Compound & Case & Functional & Remark & Result \\
\hline
Si DB with three C nearest neighbours near the interface of SiO$_2$/4H-SiC, polar faces & 0.8 Å into the 4H-SiC from interface 1, the Si face, (0001), of 4H-SiC against SiO2, total charge +1, reaction: Si-H + H on an anion → bare Si + H2 & HISS & one path at one site in one model; the H2 is bound to the site; the same calculation in HSE06 missed its lab check & energy of the initial state relative to the neutral dangling bond alone, H2 in the gas and a hole at the valence edge of 4H-SiC -2.40 eV; energy of the transition state relative to the neutral dangling bond alone, H2 in the gas and a hole at the valence edge of 4H-SiC -1.35 eV; energy of the final state relative to the neutral dangling bond alone, H2 in the gas and a hole at the valence edge of 4H-SiC -1.76 eV \\
pristine (111) face of Cu$_2$O & ordered monolayer of the thiol C10H5F17S (R-SH → RS* + H*, R = 1H,1H,2H,2H-perfluorodecyl, H* on a surface anion), 1.61 × 10¹⁴ molecules/cm², 1 per cell & r2SCAN+rVV10 on rev-vdW-DF2 geometries & this kind of calculation missed its lab check; such changes were mostly too negative; a non-stoichiometric surface may be more stable; includes a rearrangement of the surface & change in work function after coating, taken as the vacuum-level step with band bending neglected -0.45 eV \\
h-BN-like ZnO with 4.17% Be substitution on the cation sublattice, layers constrained to be planar & fully relaxed, single Zn$_{46}$Be$_2$O$_{48}$ SQS & r2SCAN+rVV10 & not checked against measurements & a lattice parameter 3.376 Å; unit-cell parameter c 4.478 Å \\
SiHCl3 adsorbed on Si-terminated CoSi2(111) precovered with 9.0 Cl per nm² & 1.12 nm² cell & r2SCAN+rVV10//rev-vdW-DF2 & the same calculation in rev-vdW-DF2 missed its lab check on clean surfaces; the surface itself rearranges; may include a further rebuilding of the surface & adsorption energy, with more negative values meaning stronger binding -0.32 eV; ΔE$_{ads}$ relative to the clean surface (positive = weaker adsorption) 0.09 eV \\